DFT results

At the r²SCAN level, monoclinic YSc₁₅Ge₃₂ (Cm) shows a formation energy of -0.58 eV/atom.

According to r²SCAN, Cu15AgAl4 (P4/mmm) has a formation energy of -0.13 eV/atom.